DFT results

monoclinic NbV2Mo3 (C2/m); HISS; DOS within ~0.2 eV of E_F 0.626 states/eV per atom
ScNb2Al4 (I4/mmm), on the lattice of ScW2Al4; MS2; DOS within ~0.2 eV of E_F 0.431 states/eV per atom